{"formula": "Zn3Be2SSe4", "sg": "I-4m2", "xc": "PBEsol", "elastic modulus C13 [GPa]": 57.27, "elastic modulus C33 [GPa]": 108.8, "elastic modulus C44 [GPa]": 46.52, "ν_VRH": 0.286, "speed of sound (longitudinal, polycrystalline) [km/s]": 5.044, "aggregate shear-wave velocity VS [km/s]": 2.760}
{"formula": "MnNbLaGe2", "sg": "I-4m2", "xc": "r²SCAN", "electronic DOS in a window of about ±0.2 eV centered on the Fermi energy [states/eV per atom]": 0.533, "spin polarization near the Fermi level [%]": 18.89, "largest single-site spin moment (m_max) [Bohr magnetons]": 3.393}
{"formula": "ZnCdS2", "sg": "Cm", "case": "neutral cadmium vacancy (site 2 of 2), 32-atom host supercell", "xc": "HSE06", "remark": "doubtful", "total magnetic moment per cell [Bohr magnetons]": 0.499, "largest single-site spin moment (m_max) [Bohr magnetons]": 0.290}
{"formula": "(010) Ga4InAsSb4 surface", "sg": "Cm", "case": "8.6 Å thick film", "xc": "HSE06", "surface energy [J m⁻²]": 0.47}
{"formula": "Al2Cu3Au2", "case": "thin (001)-oriented layer, thickness ≈ 13 Å, indices referred to the ordered cell, In substituted for the outermost Al", "xc": "r²SCAN", "electronic DOS in a window of about ±0.2 eV centered on the Fermi energy [states/eV per atom]": 0.301}
{"formula": "CaBa2F6", "sg": "Immm", "xc": "HISS", "electron effective mass [mₑ]": 0.53}
{"formula": "BiSnAu2", "sg": "P-6m2", "xc": "PET-OMAD-S (machine-learned potential)", "mean atomic volume [Å^3/atom]": 23.9}
{"formula": "AlCu2Pt4Ru", "sg": "P4/mmm", "xc": "SCAN+rVV10", "electronic DOS in a window of about ±0.4 eV centered on the Fermi energy [states/eV per atom]": 0.831}
{"formula": "(010) Nb2Ta surface", "sg": "Cmmm", "case": "13.9 Å thick film", "xc": "PBEsol", "surface energy [J m⁻²]": 2.50}
{"formula": "FePd2O6", "sg": "P-31m", "case": "sheet, 1 layer", "xc": "r2SCAN+rVV10", "remark": "doubtful", "largest single-site spin moment (m_max) [Bohr magnetons]": 3.430}
{"formula": "CdNa6Ge2", "sg": "C2/m", "xc": "r2SCAN+SOC", "ΔEf [eV/atom]": -0.15}
{"formula": "(100) AgCeSi2 surface", "sg": "Cmcm", "case": "8.3 Å thick film", "xc": "PBEsol", "mean nearest-neighbour (NN) spacing [Å]": 2.535, "slab thickness between the outermost nuclei [Å]": 6.359, "separation of the closest pair of atoms [Å]": 2.307}
{"formula": "dolomite-type CaB2SnO6", "case": "neutral hydrogen interstitial, supercell size: 40 atoms, reference: pure elements", "xc": "MS0", "remark": "doubtful: it includes the strain energy of another functional's geometry", "E_f [eV]": 2.26}
{"formula": "Al2Ni", "case": "thin (100)-oriented layer, approx. thickness: 13 Å, orientation: {111} (parent cubic basis), substitution: Si for outermost Al", "xc": "r²SCAN", "E_vac − EF [eV]": 4.78}
{"formula": "(110) NiCr4V5 surface", "sg": "P4/mmm", "case": "6.1 Å thick film", "xc": "PBEsol", "E_vac − EF [eV]": 4.90}
{"formula": "Cu10Sn3", "sg": "P63/m", "xc": "PBEsol", "electronic DOS in a window of about ±0.4 eV centered on the Fermi energy [states/eV per atom]": 0.228}
{"formula": "SrH2S2", "sg": "P-3m1", "case": "two-dimensional crystal, N = 4 layers", "xc": "PET-OMat-S+D3(BJ) (machine-learned potential)", "cleavage energy [J m⁻²]": 0.34}
{"formula": "GaIn2La3", "sg": "P-3m1", "xc": "PET-OMAD-S (machine-learned potential)", "ΔEf [eV/atom]": -0.54}
{"formula": "(001) Mn3P surface", "sg": "Cmcm", "case": "3.4 Å thick film", "xc": "r2SCAN+rVV10", "remark": "not the ground state", "E_vac − EF [eV]": 3.84}
{"formula": "SnGe7C2", "sg": "I-4m2", "case": "(100) surface, 5.6 Å film", "xc": "r²SCAN", "computed electronic band gap [eV]": 0.00}
{"formula": "(100) CdFrP surface", "sg": "P4/nmm", "case": "20.2 Å thick film", "xc": "HSE06", "ionisation energy [eV]": 3.17}
{"formula": "In3N2P", "sg": "Imm2", "case": "(100) surface, 3.7 Å film", "xc": "PBEsol", "computed electronic band gap [eV]": 1.45}
{"formula": "Cu2O3", "sg": "Fdd2", "xc": "HSE06", "computed Eg^dir [eV]": 1.677}
{"formula": "MgCaP2Te3Se3", "sg": "P1", "xc": "PBE0", "computed electronic band gap [eV]": 2.95}